Simulation summary

| crystal | symmetry | case | method | remark | result | experiment |
|---|---|---|---|---|---|---|
| cubic ReO₃ | - | Ta_Re, 11.1% Ta doping | DFT-r2SCAN | - | cell length a 3.779 Å; average distance from the dopant site to its 6 nearest neighbors 1.950 Å; relative change in volume per atom 1.104 % | - |
| Mg2CdZn3O6 | Cm | - | SevenNet-l3i5 (machine-learned potential) | - | V/N 13 Å^3/atom | - |
| Zr₆CoInSb | P-62m, hexagonal | - | MACE-MPA-0 (machine-learned potential) | - | Voigt–Reuss–Hill shear modulus 47.52 GPa; modulus of elasticity (Hill average) 124.2 GPa; elastic stiffness constant C11 175.4 GPa; elastic stiffness constant C12 77.53 GPa; elastic stiffness constant C13 85.70 GPa; elastic stiffness constant C33 124.7 GPa | - |
| MoSSe | - | P_S in a sheet, 12.5% P doping | HSE06@PBE | doubtful | ionisation energy 5.7 eV | - |
| TaNbWVO₈ | Pm, monoclinic | - | DFT-PBEsol | doubtful: it includes the strain energy of another functional's geometry | formation enthalpy -2.4 eV/atom | - |
| anatase-type ZrO₂ | - | - | r2SCAN+rVV10 | - | computed largest eigenvalue gap in the neighborhood of the Fermi level 4.491 eV; computed energy separation between the highest filled and lowest empty states 4.491 eV | ZrO2 (phase not stated): band gap 5.7 eV (approximate) |
| IrCo (11-20) surface | R-3m, rhombohedral | 6.7 Å thick layer | DFT-PBE | not the ground state | mean NN distance 2.507 Å; height difference between the highest and lowest nuclei in the film 5.118 Å; min. internuclear distance 2.472 Å | - |
| PtSeTe | P3m1, trigonal | Ptᵢ[0], supercell size: 27 atoms | DFT-PBEsol | - | N(E) within ~0.4 eV of EF 0.389 states/eV per atom | - |
| ZrVAs₂Cl₂ | Pm, monoclinic | two-dimensional crystal, 2-layer | PBE+D3(BJ) | - | N(E) within ~0.2 eV of EF 0.545 states/eV per atom; near-EF spin polarization 71.23 %; maximum site-projected spin moment 1.030 Bohr magnetons | - |
| W₃MoSi₈ | Pmmm, orthorhombic | Ni_Si (next to 1 Mo, 5 Si and 4 W), on 1 of 16 sublattice sites | DFT-PBE | - | substitutional energy 1.4 eV | - |
| BaFe₂Se₃ (001) surface | Pnma, orthorhombic | 8.9 Å thick layer | DFT-PBEsol | not the ground state | maximum site-projected spin moment 2.951 Bohr magnetons | - |
| zinc-blende GaAs | F-43m | (110) surface, 12.2 Å film | PET-OMAD-S (machine-learned potential) | - | surface energy γ 0.6 J m-2 | surface energy 0.86 J/m² (zinc-blende, (110) face) |
| La2WO6 | R-3 | (11-20) surface, 12.8 Å film | DFT-PBE | - | ionisation energy 5.8 eV | - |
| Li4SiO4 | Cmcm | - | MACE-MPA-0 (machine-learned potential) | - | V/N 9 Å^3/atom | - |
| NiAl₂ | Immm, orthorhombic | - | DFT-PBEsol | - | formation enthalpy -0.4 eV/atom | - |
| CoCdAs | P4/nmm | - | MACE-MPA-0 (machine-learned potential) | without LO-TO splitting | highest Γ-point phonon frequency 212 cm-1 | - |